First-principles data

[LAK on r2SCAN geometries] InGaZnO₄ in a low-density amorphous state at 5.24 g/cm³, Ga atom (bonded to 4 O at 1.77 to 1.93 Å), defect-free, quenched sample 1 (remark: such values missed their lab check; a learned potential made the glass; the sign means little, as η is near 1): nuclear quadrupole coupling constant C_Q of ⁷¹Ga = 22.3 MHz